Simulation summary

Sb2SeSI2 (Pmc21, orthorhombic) by r2SCAN+rVV10 (remark: doubtful: it includes the strain energy of another functional's geometry) -> energy of mixing from SbSeI and SbSI in the Pnma structure 4.048 meV/atom